Calculations on Cu2H2OS [Pm] with HSEsol yield a computed E_gap of 1.32 eV.
Calculations on HfTiGe2 [Pmma] (+1.5% biaxial strain in the (001) plane, other dimensions held) with PBE yield a computed E_gap of 0.00 eV.
Calculations on ordered AgLiTa₁.₅Nb₀.₅O₆ [R3] (-0.8% biaxial strain in the (0001) plane) with PBEsol yield a strain energy per atom of 1.214 meV atom⁻¹ and a direction-averaged in-plane stress σip (positive for tension) of -1.839 GPa.
With PBEsol0, we obtain for BiPPbSn [R3m] a computed E_gap of 1.01 eV.